We ran HSE06 on B-site Er in cubic boron monoarsenide (F4̄3m, no. 216) (Δμ_i = 0 for all elements, relative to the elemental phases) (remark: not converged with the cell's size; the guest's 4f shell is frozen; not checked against measurements) and found that its formation energy with Fermi level at valence band top (charge +1) is 3.41 eV. We ran r2SCAN-D4//ωB97X-D3(BJ) on the metathesis reaction RuOF4 + GeH4 → RuH(O)F3 + GeH3F in the gas phase (remark: not checked against measurements; a species has a lower, rearranged form) and found that its reaction enthalpy at 298 K is -64.5 kJ/mol. We ran r2SCAN ΔSCF on HSE06 geometries on an O atom (bonded to 2 Si at 1.62 to 1.63 Å with an angle of 146°; 4.3 Å from the defect's centre; 3.6 Å into the amorphous SiO2 from the interface) at an O vacancy (charge +2; 6.2 Å into the amorphous SiO2 from the interface) in a stack of monoclinic HfO2(001)/amorphous SiO2 stack (remark: atoms' shifts narrowly missed their lab check; one small model of the interface; includes a wider rearrangement of the stack; atoms move off their sites; includes this model's interface dipole; not converged with the cell's size) and found that its core-level O 1s binding-energy shift (relative to the mean line inside the monoclinic HfO2 without the defect) is 2.33 eV. We ran transition-state theory on RPBE with r2SCAN+rVV10's prefactor on a single Mn adatom on 3% biaxially tensile-strained Ir(111) (remark: not checked against measurements) and found that its rate per path of hopping in the easiest direction (25 °C) is 4.7e+08 s⁻¹, its rate per path of hopping in the easiest direction (100 °C) is 2.7e+09 s⁻¹, its rate per path of hopping in the easiest direction (250 °C) is 1.9e+10 s⁻¹ and its rate per path of hopping in the easiest direction (400 °C) is 5.8e+10 s⁻¹. When α-In2Se3-type AlGaSe3 QL, atomic order Se-Al-Se-Ga-Se (bottom first) (ref. polar phase with the 4-coordinated metal on the bottom, AbCaB stacking with both metals 6-coordinated and the central anion centred, polar-phase lattice constant) is calculated with PBEsol (remark: not checked against measurements), the energy relative to the polar form is 53.52 meV per 5-atom cell. We ran DD-r2SCAN on an O monovacancy paired with H in an interstitial position (V(O)–H(i)) in monoclinic hafnium oxide (O site surrounded by 4 Hf atoms averaging 2.20 Å away, m_tot(q = 0) = 1 μB, m_tot(q = -1) = 0 μB, q = 0 not in its ground-state configuration) (remark: one charge is never the lowest (negative U)) and found that its transition level above valence band (0/-1) is 5.35 eV and its transition level below conduction band (0/-1) is 1.23 eV. We ran PBEsol on r2SCAN geometries on Mn on the Mo site (Mn(Mo)) in hexagonal MoP (molybdenum phosphide) (P-6m2, hexagonal) (chemical-potential range limited by precipitation of the pure elements or by vacancies forming spontaneously, without other compounds as competing phases) (remark: not checked against measurements) and found that its solution energy (Mo-rich, Mn from bulk Mn) is 0.96 eV and its solution energy (P-rich, Mn from bulk Mn) is -0.57 eV. We ran HSE06 on interstitial Au in wurtzite GaN (P63mc) (charge +2, spin 1/2, about Cs symmetry, nucleus: N with 4 Ga at 1.92 to 1.95 Å, 2.91 Å from the atom with the most spin, mean of 2 alike) (remark: the sign means little, as η is near 1) and found that its quadrupole coupling eQVzz/h of ¹⁴N is 0.45 MHz and its field-gradient asymmetry η is 0.98. When interstitial O near the interface of SiO2 on Si0.75Ge0.25(110) strained to Si (0.3-Å depth in Si0.75Ge0.25 relative to interface 1, 2 Si first neighbours at q = 0 versus 2 at q = -2) is calculated with HISS (remark: one site in one model; shallow levels aren't counted), the stable charge across the gap of Si0.75Ge0.25 is 0.00 e. When CH2CH2OH adsorbed on Rh(111) precovered with 1.9 (EtCp) per nm² (1.57 nm² cell) is calculated with RPBE//rev-vdW-DF2 (remark: the same calculation in rev-vdW-DF2 missed its lab check on clean surfaces), the formation energy (against CH4(g), H2O(g) and H2(g)) is 2.67 eV. When W on the Ga site (W(Ga)) in ZB gallium arsenide (charge 0, spin 1/2, about D2d symmetry, nucleus: Ga with 4 As at 2.45 to 2.47 Å, 4.02 Å from the atom with the most spin, mean of 4 alike) is calculated with HSE06 (remark: the ground state is unsure), the net spin on the atom (in its Voronoi cell) is 0.023 electrons, the net s spin on the atom (in its PAW sphere) is 0.009 electrons and the net p spin on the atom (in its PAW sphere) is 0.015 electrons. We ran HSE06 on r2SCAN geometries on an In atom (bonded to 6 O; 3.55 Å from the defect) at an O vacancy holding one H (charge -1; as H on metal; the missing O was bonded to 2 In, 1 Ga and 1 Zn; nearest metals Ga at 1.8 Å, In at 2.1 Å, In at 2.2 Å, Zn at 2.2 Å and In at 3.5 Å) in amorphous InGaZnO_x (In/Ga/Zn molar ratio 5/1/3) (remark: such values missed their lab check, which had only other elements; a learned potential made the glass; it may ionize in a larger cell; metals trap two of the electrons, and in HSE06 such forms are almost never as stable as charge +1) and found that its quadrupole coupling C_Q of ¹¹⁵In is -107 MHz.